DFT results

We ran r2SCAN+rVV10 on t-ZrO2:Be (P42/nmc) with 6.25% Be on the cation sublattice and 3.12% charge-compensating V_O on the O sublattice (zero stress, one Zr30Be2O62 special quasirandom structure (SQS)) (remark: this method missed its lab check) and found that its mean static permittivity (at fixed strain) is 37.5, its lowest principal static permittivity (at fixed strain) is 20.0, its middle principal static permittivity (at fixed strain) is 39.6 and its highest principal static permittivity (at fixed strain) is 52.9. We ran GGA-PBEsol on monoclinic (P21/c) HfO2 with Gd on 12.5% of the cation sites, Ti on 6.25% of the cation sites and compensating vacancies on 3.12% of the O sites (stress-free, one quasi-random Hf26Gd4Ti2O62 cell) and found that its mean static permittivity (at fixed strain) is 19.4, its lowest principal static permittivity (at fixed strain) is 15.7, its middle principal static permittivity (at fixed strain) is 20.0 and its highest principal static permittivity (at fixed strain) is 22.6. When the P21/c monoclinic phase of Hf0.5Zr0.5O2 with Cd dopants at 9.38% of cation sites and charge-neutralizing O vacancies at 4.69% of sites (zero stress, one Zr15Hf14Cd3O61 special quasirandom structure (SQS)) is calculated with GGA-PBEsol, the mean static permittivity (at fixed strain) is 19.7, the lowest principal static permittivity (at fixed strain) is 17.2, the middle principal static permittivity (at fixed strain) is 20.3 and the highest principal static permittivity (at fixed strain) is 21.6. When a rutile TiO2 supercell (8 formula units) containing 2 oxygen vacancies and 4 La substituting for Ti (lowest arrangement found, stress-free, space group Cc, the ideal rutile cell's axes a ≤ b, single domain at 0 K and fixed strain) is calculated with r2SCAN+rVV10 with PBEsol's Born charges and ε∞ (remark: this method missed its lab check; the rutile cell is probably only metastable; the rutile cell is partly reconstructed; undoped rutile TiO2 comes out much too soft), the mean static permittivity is 23.3, the static permittivity along a is 22.2, the static permittivity along b is 22.2 and the static permittivity along c is 25.4. We ran r2SCAN+rVV10 on the P21/c monoclinic phase of Hf0.5Zr0.5O2 with Sc dopants at 6.25% of cation sites and charge-neutralizing O vacancies at 1.56% of sites (εxx = εyy = +1% referred to the polar phase's (111) plane, this phase's own lowest-energy orientation, one SQS realization, Hf15Zr15Sc2O63) (remark: not checked against measurements) and found that its mean static permittivity (at fixed strain) is 19.4, its static permittivity normal to the film (at fixed strain, with its long axis at about 55° to the film's normal, its twofold axis at about 55° to the film's normal and the normal within its obtuse angle) is 20.3, its mean optical permittivity is 4.86, its lowest principal static permittivity (at fixed strain) is 17.3, its middle principal static permittivity (at fixed strain) is 20.0 and its highest principal static permittivity (at fixed strain) is 21.0. We ran LDA on polar orthorhombic (Pca21) ZrO2 with Ba on 3.12% of the cation sites and compensating vacancies on 1.56% of the O sites ((001) film at +1% biaxial strain, one quasi-random Zr31BaO63 cell) (remark: not checked against measurements) and found that its mean static permittivity (at fixed strain) is 25.9, its static permittivity normal to the film (at fixed strain) is 27.4, its mean optical permittivity is 5.47, its static permittivity along the long axis a (at fixed strain) is 22.5, its static permittivity along b (at fixed strain) is 27.8 and its static permittivity along the polar axis c (at fixed strain) is 27.4. When tetragonal P42/nmc HfO2 (polar-phase (101) in-plane lattice, ε∥ = +1%, this phase in its lowest-energy epitaxial orientation) is calculated with GGA-PBEsol (remark: the same calculation in r2SCAN+rVV10 missed its lab check; functionals disagree widely), the mean static permittivity (at fixed strain) is 85.4, the static permittivity normal to the film (at fixed strain, with its fourfold axis at about 45° to the film's normal) is 66.4, the lowest principal static permittivity (at fixed strain) is 17.7, the middle principal static permittivity (at fixed strain) is 112.4 and the highest principal static permittivity (at fixed strain) is 126.2. When monoclinic (P21/c) Hf0.5Zr0.5O2 with Ba on 3.12% of the cation sites and compensating vacancies on 1.56% of the O sites (clamped to the polar phase's (001) plane at +1% biaxial strain, in its own lowest orientation, one quasi-random Zr16Hf15BaO63 cell) is calculated with r2SCAN+rVV10 (remark: not checked against measurements), the mean static permittivity (at fixed strain) is 19.6, the static permittivity normal to the film (at fixed strain, with its long axis along the film's normal and its twofold axis in the film's plane) is 16.4, the mean optical permittivity is 4.75, the lowest principal static permittivity (at fixed strain) is 16.0, the middle principal static permittivity (at fixed strain) is 21.3 and the highest principal static permittivity (at fixed strain) is 21.5. We ran GGA-PBEsol on t-HfO2:Er (P42/nmc) with 6.25% Er on the cation sublattice and 1.56% charge-compensating V_O on the O sublattice (εxx = εyy = +2% referred to the polar phase's (111) plane, this phase's own lowest-energy orientation, one SQS realization, Hf30Er2O63) (remark: the same calculation in r2SCAN+rVV10 missed its lab check; the tetragonal cell is distorted, and is tetragonal only on average) and found that its mean static permittivity (at fixed strain) is 28.3, its static permittivity normal to the film (at fixed strain, with its fourfold axis at about 55° to the film's normal) is 25.1, its lowest principal static permittivity (at fixed strain) is 20.5, its middle principal static permittivity (at fixed strain) is 29.4 and its highest principal static permittivity (at fixed strain) is 34.9. We ran GGA-PBEsol on Al-doped rutile TiO2 with 2 Al replacing Ti and 1 O vacancy per 16 formula units (lowest-energy ordering sampled, (101) thin film, biaxial misfit strain of +2%, P1 structure, undistorted rutile axes, clamped single domain at 0 K) (remark: the same calculation in r2SCAN+rVV10 missed its lab check; the rutile cell can't hold a distortion that may lower it; for one orientation of the dopants; the cell is polar, so this may be a frozen ferroelectric's response; undoped rutile TiO2 comes out much too soft) and found that its mean static permittivity is 107, its static permittivity normal to the film is 138, its static permittivity along a is 91.3, its static permittivity along b is 99.8 and its static permittivity along c is 131. We ran r²SCAN on monoclinic (P21/c) Hf0.5Zr0.5O2 with Sr on 3.12% of the cation sites and compensating vacancies on 1.56% of the O sites (clamped to the polar phase's (001) plane at +3% biaxial strain, in its own lowest orientation, one quasi-random Zr16Hf15SrO63 cell) (remark: not checked against measurements) and found that its mean static permittivity (at fixed strain) is 19.6, its static permittivity normal to the film (at fixed strain, with its long axis in the film's plane and its twofold axis in the film's plane) is 21.3, its mean optical permittivity is 4.63, its lowest principal static permittivity (at fixed strain) is 16.8, its middle principal static permittivity (at fixed strain) is 20.7 and its highest principal static permittivity (at fixed strain) is 21.4. When rutile TiO2 codoped with 2 Y_Ti and 1 Mo_Ti per 8 f.u. (most stable configuration found, fully relaxed cell, orthorhombic Imm2, parent rutile axes with a ≤ b, monodomain, constant strain, T = 0 K) is calculated with LDA (remark: the same calculation in r2SCAN+rVV10 missed its lab check; the cell is polar, so this may be a frozen ferroelectric's response; undoped rutile TiO2 comes out much too soft), the mean static permittivity is 38.6, the static permittivity along a is 38.4, the static permittivity along b is 38.4 and the static permittivity along c is 39.0. When Al/P co-doped tetragonal Hf0.5Zr0.5O2 (P42/nmc) with 9.38% Al and 9.38% P on the cation sites (zero stress, one Hf13Zr13Al3P3O64 special quasirandom structure (SQS)) is calculated with r2SCAN+rVV10 (remark: this method missed its lab check; the tetragonal cell is distorted, and is tetragonal only on average), the mean static permittivity (at fixed strain) is 24.7, the lowest principal static permittivity (at fixed strain) is 19.4, the middle principal static permittivity (at fixed strain) is 25.5 and the highest principal static permittivity (at fixed strain) is 29.1. When polar Pca2₁ HfO2 with cation-site fractions of 6.25% Ca and 6.25% Mo (zero stress, one Hf28Ca2Mo2O64 special quasirandom structure (SQS)) is calculated with HSE06, the mean static permittivity (at fixed strain) is 24.2, the static permittivity along the long axis a (at fixed strain) is 19.7, the static permittivity along b (at fixed strain) is 26.3 and the static permittivity along the polar axis c (at fixed strain) is 26.7. We ran r²SCAN on tetragonal (P42/nmc) Hf0.5Zr0.5O2 co-doped with La on 6.25% and Si on 3.12% of the cation sites, with compensating vacancies on 1.56% of the O sites (zero stress, one Zr15Hf14La2SiO63 special quasirandom structure (SQS)) (remark: the same calculation in r2SCAN+rVV10 missed its lab check; the tetragonal cell is distorted, and is tetragonal only on average) and found that its mean static permittivity (at fixed strain) is 41.3, its lowest principal static permittivity (at fixed strain) is 22.4, its middle principal static permittivity (at fixed strain) is 45.3 and its highest principal static permittivity (at fixed strain) is 56.1. When ZrO2 in the polar orthorhombic Pca2_1 structure with Gd replacing 6.25% and Si replacing 3.12% of the cations, charge-balanced by vacancies on 1.56% of the O sites (zero stress, one Zr29Gd2SiO63 special quasirandom structure (SQS)) is calculated with r2SCAN+rVV10, the mean static permittivity (at fixed strain) is 27.5, the static permittivity along the long axis a (at fixed strain) is 21.7, the static permittivity along b (at fixed strain) is 28.0 and the static permittivity along the polar axis c (at fixed strain) is 32.8.